First-principles data

At the r2SCAN shifted to the HSE06 gap level, pseudobrookite Sc<sub>2</sub>TiO<sub>5</sub> shows a direct-transition absorption onset at α = 1 × 10⁴ cm⁻¹ of 5.05 eV, a computed energy difference ΔE (absorption onset minus band gap) of 0.13 eV, a direct-transition absorption onset at α = 10 × 10⁴ cm⁻¹ of 5.35 eV, an absorption coefficient at 589 nm from direct transitions of 0.00 per μm and an ideal solar conversion efficiency of a 0.5 micron thick PV cell without phonon-assisted absorption of 0.0 %.

According to r2SCAN shifted to the HSE06 gap, Rb<sub>4</sub>ZnH<sub>6</sub> (rubidium zinc hydride) in Cm, no. 8 has a direct-transition absorption onset at α = 1 × 10⁴ cm⁻¹ of 4.20 eV, a computed energy difference ΔE (absorption onset minus band gap) of 0.09 eV, a direct-transition absorption onset at α = 10 × 10⁴ cm⁻¹ of 4.37 eV, an absorption coefficient at 589 nm from direct transitions of 0.00 per μm and an ideal solar conversion efficiency of a 0.5 micron thick PV cell without phonon-assisted absorption of 0.0 %.

At the r2SCAN+rVV10 shifted to the HSE06 gap level, Cs<sub>2</sub>Mg<sub>3</sub>S<sub>4</sub> (cesium magnesium sulfide) in Ibam, no. 72 shows a direct-transition absorption onset at α = 1 × 10⁴ cm⁻¹ of 4.82 eV, a computed energy difference ΔE (absorption onset minus band gap) of 0.28 eV, a direct-transition absorption onset at α = 10 × 10⁴ cm⁻¹ of 5.34 eV, an absorption coefficient at 589 nm from direct transitions of 0.00 per μm and an ideal solar conversion efficiency of a 0.5 micron thick PV cell without phonon-assisted absorption of 0.0 %.

According to r2SCAN+rVV10 shifted to the HSE06 gap, C6H10N4O in P-1 has a direct-transition absorption onset at α = 1 × 10⁴ cm⁻¹ of 5.18 eV, a computed energy difference ΔE (absorption onset minus band gap) of 0.07 eV, a direct-transition absorption onset at α = 10 × 10⁴ cm⁻¹ of 5.35 eV, an absorption coefficient at 589 nm from direct transitions of 0.00 per μm and an ideal solar conversion efficiency of a 0.5 micron thick PV cell without phonon-assisted absorption of 0.0 %.

According to r2SCAN+rVV10 shifted to the HSE06 gap, nickel perchlorate in R-3, no. 148 has a direct-transition absorption onset at α = 1 × 10⁴ cm⁻¹ of 5.66 eV, a computed energy difference ΔE (absorption onset minus band gap) of 0.15 eV, a direct-transition absorption onset at α = 10 × 10⁴ cm⁻¹ of 5.95 eV, an absorption coefficient at 589 nm from direct transitions of 0.00 per μm and an ideal solar conversion efficiency of a 0.5 micron thick PV cell without phonon-assisted absorption of 0.0 %.

At the r2SCAN shifted to the HSE06 gap with spin–orbit coupling level, Cs<sub>2</sub>RbI<sub>3</sub> (cesium rubidium iodide) in P-3m1, no. 164 shows a direct-transition absorption onset at α = 1 × 10⁴ cm⁻¹ of 4.67 eV, a computed energy difference ΔE (absorption onset minus band gap) of 0.03 eV, a direct-transition absorption onset at α = 10 × 10⁴ cm⁻¹ of 5.25 eV, an absorption coefficient at 589 nm from direct transitions of 0.00 per μm and an ideal solar conversion efficiency of a 0.5 micron thick PV cell without phonon-assisted absorption of 0.0 %.

According to r2SCAN shifted to the HSE06 gap, zinc oxide in I4/m, no. 87 has a direct-transition absorption onset at α = 1 × 10⁴ cm⁻¹ of 2.85 eV, a computed energy difference ΔE (absorption onset minus band gap) of 0.04 eV, a direct-transition absorption onset at α = 10 × 10⁴ cm⁻¹ of 3.51 eV, an absorption coefficient at 589 nm from direct transitions of 0.00 per μm and an ideal solar conversion efficiency of a 0.5 micron thick PV cell without phonon-assisted absorption of 6.2 %.

At the r2SCAN shifted to the HSE06 gap level, Ca<sub>2</sub>TiO<sub>4</sub> (calcium titanium oxide) in Fddd, no. 70 shows a direct-transition absorption onset at α = 1 × 10⁴ cm⁻¹ of 5.66 eV, a computed energy difference ΔE (absorption onset minus band gap) of 0.40 eV, a direct-transition absorption onset at α = 10 × 10⁴ cm⁻¹ of 6.48 eV, an absorption coefficient at 589 nm from direct transitions of 0.00 per μm and an ideal solar conversion efficiency of a 0.5 micron thick PV cell without phonon-assisted absorption of 0.0 %.

At the r2SCAN shifted to the HSE06 gap level, GeSiON<sub>2</sub> in Cm, no. 8 shows a direct-transition absorption onset at α = 1 × 10⁴ cm⁻¹ of 6.03 eV, a computed energy difference ΔE (absorption onset minus band gap) of 0.77 eV, a direct-transition absorption onset at α = 10 × 10⁴ cm⁻¹ of 6.75 eV, an absorption coefficient at 589 nm from direct transitions of 0.00 per μm and an ideal solar conversion efficiency of a 0.5 micron thick PV cell without phonon-assisted absorption of 0.0 %.

According to r2SCAN+rVV10 shifted to the HSE06 gap, C<sub>5</sub>H<sub>12</sub>ClNO in P2<sub>1</sub>/c, no. 14 has a direct-transition absorption onset at α = 1 × 10⁴ cm⁻¹ of 6.07 eV, a computed energy difference ΔE (absorption onset minus band gap) of 0.14 eV, a direct-transition absorption onset at α = 10 × 10⁴ cm⁻¹ of 6.19 eV, an absorption coefficient at 589 nm from direct transitions of 0.00 per μm and an ideal solar conversion efficiency of a 0.5 micron thick PV cell without phonon-assisted absorption of 0.0 %.

According to r2SCAN+rVV10 shifted to the HSE06 gap, C<sub>12</sub>H<sub>14</sub>AgF<sub>6</sub>N<sub>6</sub>Sb in C2/c, no. 15 has a direct-transition absorption onset at α = 1 × 10⁴ cm⁻¹ of 3.13 eV, a computed energy difference ΔE (absorption onset minus band gap) of 0.02 eV, a direct-transition absorption onset at α = 10 × 10⁴ cm⁻¹ of 3.41 eV, an absorption coefficient at 589 nm from direct transitions of 0.00 per μm and an ideal solar conversion efficiency of a 0.5 micron thick PV cell without phonon-assisted absorption of 3.2 %.

At the r2SCAN+rVV10 shifted to the HSE06 gap level, Cs2RbTlO3 in C2/m shows a direct-transition absorption onset at α = 1 × 10⁴ cm⁻¹ of 3.10 eV, a computed energy difference ΔE (absorption onset minus band gap) of 0.09 eV, a direct-transition absorption onset at α = 10 × 10⁴ cm⁻¹ of 3.53 eV, an absorption coefficient at 589 nm from direct transitions of 0.00 per μm and an ideal solar conversion efficiency of a 0.5 micron thick PV cell without phonon-assisted absorption of 3.4 %.

According to r2SCAN shifted to the HSE06 gap, NaLi<sub>5</sub>F<sub>6</sub> (sodium lithium fluoride) in C2/m, no. 12 has a direct-transition absorption onset at α = 1 × 10⁴ cm⁻¹ of 10.75 eV, a computed energy difference ΔE (absorption onset minus band gap) of 0.00 eV, a direct-transition absorption onset at α = 10 × 10⁴ cm⁻¹ of 10.98 eV, an absorption coefficient at 589 nm from direct transitions of 0.00 per μm and an ideal solar conversion efficiency of a 0.5 micron thick PV cell without phonon-assisted absorption of 0.0 %.

According to r2SCAN shifted to the HSE06 gap, SrZnOSe in P6<sub>3</sub>mc, no. 186 has a direct-transition absorption onset at α = 1 × 10⁴ cm⁻¹ of 3.21 eV, a computed energy difference ΔE (absorption onset minus band gap) of 0.02 eV, a direct-transition absorption onset at α = 10 × 10⁴ cm⁻¹ of 3.86 eV, an absorption coefficient at 589 nm from direct transitions of 0.00 per μm and an ideal solar conversion efficiency of a 0.5 micron thick PV cell without phonon-assisted absorption of 2.7 %.

At the r2SCAN+rVV10 shifted to the HSE06 gap level, CsLiTlCl<sub>3</sub> (cesium lithium thallium chloride) in P2<sub>1</sub>/m, no. 11 shows a direct-transition absorption onset at α = 1 × 10⁴ cm⁻¹ of 5.04 eV, a computed energy difference ΔE (absorption onset minus band gap) of 0.33 eV, a direct-transition absorption onset at α = 10 × 10⁴ cm⁻¹ of 5.22 eV, an absorption coefficient at 589 nm from direct transitions of 0.00 per μm and an ideal solar conversion efficiency of a 0.5 micron thick PV cell without phonon-assisted absorption of 0.0 %.

According to r2SCAN shifted to the HSE06 gap, Sr(N3)Cl in P21/m has a direct-transition absorption onset at α = 1 × 10⁴ cm⁻¹ of 5.79 eV, a computed energy difference ΔE (absorption onset minus band gap) of 0.20 eV, a direct-transition absorption onset at α = 10 × 10⁴ cm⁻¹ of 6.02 eV, an absorption coefficient at 589 nm from direct transitions of 0.00 per μm and an ideal solar conversion efficiency of a 0.5 micron thick PV cell without phonon-assisted absorption of 0.0 %.

According to r2SCAN+rVV10 shifted to the HSE06 gap, AlH<sub>4</sub> (aluminum hydride) in P-31m, no. 162 has a direct-transition absorption onset at α = 1 × 10⁴ cm⁻¹ of 5.50 eV, a computed energy difference ΔE (absorption onset minus band gap) of 0.31 eV, a direct-transition absorption onset at α = 10 × 10⁴ cm⁻¹ of 6.17 eV, an absorption coefficient at 589 nm from direct transitions of 0.00 per μm and an ideal solar conversion efficiency of a 0.5 micron thick PV cell without phonon-assisted absorption of 0.0 %.

At the r2SCAN shifted to the HSE06 gap level, monoclinic CsTa(AsO4)2 in No. 12 shows a direct-transition absorption onset at α = 1 × 10⁴ cm⁻¹ of 5.10 eV, a computed energy difference ΔE (absorption onset minus band gap) of 0.19 eV, a direct-transition absorption onset at α = 10 × 10⁴ cm⁻¹ of 5.83 eV, an absorption coefficient at 589 nm from direct transitions of 0.00 per μm and an ideal solar conversion efficiency of a 0.5 micron thick PV cell without phonon-assisted absorption of 0.0 %.

At the r2SCAN shifted to the HSE06 gap level, Na<sub>2</sub>(H<sub>2</sub>SeO<sub>3</sub>)(SeO<sub>4</sub>)·H<sub>2</sub>O in Cmc2<sub>1</sub>, no. 36 shows a direct-transition absorption onset at α = 1 × 10⁴ cm⁻¹ of 6.57 eV, a computed energy difference ΔE (absorption onset minus band gap) of 0.25 eV, a direct-transition absorption onset at α = 10 × 10⁴ cm⁻¹ of 6.69 eV, an absorption coefficient at 589 nm from direct transitions of 0.00 per μm and an ideal solar conversion efficiency of a 0.5 micron thick PV cell without phonon-assisted absorption of 0.0 %.

At the r2SCAN+U shifted to the HSE06 gap level, FrCoF<sub>4</sub> (francium cobalt fluoride) in P-1, no. 2 shows a direct-transition absorption onset at α = 1 × 10⁴ cm⁻¹ of 4.13 eV, a computed energy difference ΔE (absorption onset minus band gap) of 0.04 eV, a direct-transition absorption onset at α = 10 × 10⁴ cm⁻¹ of 4.87 eV, an absorption coefficient at 589 nm from direct transitions of 0.00 per μm and an ideal solar conversion efficiency of a 0.5 micron thick PV cell without phonon-assisted absorption of 0.0 %.

According to r2SCAN+rVV10 shifted to the HSE06 gap, CsK<sub>2</sub>MgBr<sub>5</sub> (cesium potassium magnesium bromide) in Immm, no. 71 has a direct-transition absorption onset at α = 1 × 10⁴ cm⁻¹ of 5.32 eV, a computed energy difference ΔE (absorption onset minus band gap) of 0.20 eV, a direct-transition absorption onset at α = 10 × 10⁴ cm⁻¹ of 6.22 eV, an absorption coefficient at 589 nm from direct transitions of 0.00 per μm and an ideal solar conversion efficiency of a 0.5 micron thick PV cell without phonon-assisted absorption of 0.0 %.

According to r2SCAN shifted to the HSE06 gap, Bi25GaO39 in P1 has a direct-transition absorption onset at α = 1 × 10⁴ cm⁻¹ of 3.77 eV, a computed energy difference ΔE (absorption onset minus band gap) of 0.34 eV, a direct-transition absorption onset at α = 10 × 10⁴ cm⁻¹ of 4.01 eV, an absorption coefficient at 589 nm from direct transitions of 0.00 per μm and an ideal solar conversion efficiency of a 0.5 micron thick PV cell without phonon-assisted absorption of 0.4 %.

According to r2SCAN shifted to the HSE06 gap with spin–orbit coupling, KAg<sub>2</sub>BiCl<sub>6</sub> (potassium silver bismuth chloride) in R3, no. 146 has a direct-transition absorption onset at α = 1 × 10⁴ cm⁻¹ of 3.09 eV, a computed energy difference ΔE (absorption onset minus band gap) of 0.08 eV, a direct-transition absorption onset at α = 10 × 10⁴ cm⁻¹ of 3.83 eV, an absorption coefficient at 589 nm from direct transitions of 0.00 per μm and an ideal solar conversion efficiency of a 0.5 micron thick PV cell without phonon-assisted absorption of 3.4 %.

At the r2SCAN+rVV10 shifted to the HSE06 gap level, C5H4Br2S4 in P21/c shows a direct-transition absorption onset at α = 1 × 10⁴ cm⁻¹ of 3.09 eV, a computed energy difference ΔE (absorption onset minus band gap) of 0.04 eV, a direct-transition absorption onset at α = 10 × 10⁴ cm⁻¹ of 3.10 eV, an absorption coefficient at 589 nm from direct transitions of 0.00 per μm and an ideal solar conversion efficiency of a 0.5 micron thick PV cell without phonon-assisted absorption of 3.5 %.

At the r2SCAN+rVV10 shifted to the HSE06 gap level, Rb<sub>3</sub>Ce<sub>2</sub>HoS<sub>6</sub> (rubidium cerium holmium sulfide) in C2/m, no. 12 (remark: 4f levels left out) shows a direct-transition absorption onset at α = 1 × 10⁴ cm⁻¹ of 3.02 eV, a computed energy difference ΔE (absorption onset minus band gap) of 0.08 eV, a direct-transition absorption onset at α = 10 × 10⁴ cm⁻¹ of 5.42 eV, an absorption coefficient at 589 nm from direct transitions of 0.00 per μm and an ideal solar conversion efficiency of a 0.5 micron thick PV cell without phonon-assisted absorption of 3.7 %.

At the r2SCAN+rVV10 shifted to the HSE06 gap level, C<sub>11</sub>H<sub>12</sub>ClNO<sub>3</sub> in P-1, no. 2 shows a direct-transition absorption onset at α = 1 × 10⁴ cm⁻¹ of 3.61 eV, a computed energy difference ΔE (absorption onset minus band gap) of 0.07 eV, a direct-transition absorption onset at α = 10 × 10⁴ cm⁻¹ of 3.62 eV, an absorption coefficient at 589 nm from direct transitions of 0.00 per μm and an ideal solar conversion efficiency of a 0.5 micron thick PV cell without phonon-assisted absorption of 0.8 %.

At the r2SCAN shifted to the HSE06 gap level, Cm<sub>2</sub>SCl<sub>4</sub> in C2/c, no. 15 shows a direct-transition absorption onset at α = 1 × 10⁴ cm⁻¹ of 4.72 eV, a computed energy difference ΔE (absorption onset minus band gap) of 0.03 eV, a direct-transition absorption onset at α = 10 × 10⁴ cm⁻¹ of 4.79 eV, an absorption coefficient at 589 nm from direct transitions of 0.00 per μm and an ideal solar conversion efficiency of a 0.5 micron thick PV cell without phonon-assisted absorption of 0.0 %.

At the r2SCAN+rVV10 shifted to the HSE06 gap level, ReH<sub>7</sub>C<sub>2</sub>O<sub>5</sub> in P-1, no. 2 shows a direct-transition absorption onset at α = 1 × 10⁴ cm⁻¹ of 4.83 eV, a computed energy difference ΔE (absorption onset minus band gap) of 0.07 eV, a direct-transition absorption onset at α = 10 × 10⁴ cm⁻¹ of 4.87 eV, an absorption coefficient at 589 nm from direct transitions of 0.00 per μm and an ideal solar conversion efficiency of a 0.5 micron thick PV cell without phonon-assisted absorption of 0.0 %.

At the r2SCAN+rVV10 shifted to the HSE06 gap level, LaAsO<sub>3</sub> in R-3m, no. 166 shows a direct-transition absorption onset at α = 1 × 10⁴ cm⁻¹ of 5.43 eV, a computed energy difference ΔE (absorption onset minus band gap) of 0.16 eV, a direct-transition absorption onset at α = 10 × 10⁴ cm⁻¹ of 5.52 eV, an absorption coefficient at 589 nm from direct transitions of 0.00 per μm and an ideal solar conversion efficiency of a 0.5 micron thick PV cell without phonon-assisted absorption of 0.0 %.

According to r2SCAN shifted to the HSE06 gap, Ce3AgSiS7 in P63 has a direct-transition absorption onset at α = 1 × 10⁴ cm⁻¹ of 2.91 eV, a computed energy difference ΔE (absorption onset minus band gap) of 0.18 eV, a direct-transition absorption onset at α = 10 × 10⁴ cm⁻¹ of 4.25 eV, an absorption coefficient at 589 nm from direct transitions of 0.00 per μm and an ideal solar conversion efficiency of a 0.5 micron thick PV cell without phonon-assisted absorption of 4.4 %.

At the r2SCAN shifted to the HSE06 gap level, Rb3TcH8 in I-42m shows a direct-transition absorption onset at α = 1 × 10⁴ cm⁻¹ of 3.94 eV, a computed energy difference ΔE (absorption onset minus band gap) of 0.45 eV, a direct-transition absorption onset at α = 10 × 10⁴ cm⁻¹ of 4.60 eV, an absorption coefficient at 589 nm from direct transitions of 0.00 per μm and an ideal solar conversion efficiency of a 0.5 micron thick PV cell without phonon-assisted absorption of 0.3 %.

At the r2SCAN shifted to the HSE06 gap level, Na3Pr(BO3)2 in P21/c (remark: 4f levels left out) shows a direct-transition absorption onset at α = 1 × 10⁴ cm⁻¹ of 6.31 eV, a computed energy difference ΔE (absorption onset minus band gap) of 0.71 eV, a direct-transition absorption onset at α = 10 × 10⁴ cm⁻¹ of 7.12 eV, an absorption coefficient at 589 nm from direct transitions of 0.00 per μm and an ideal solar conversion efficiency of a 0.5 micron thick PV cell without phonon-assisted absorption of 0.0 %.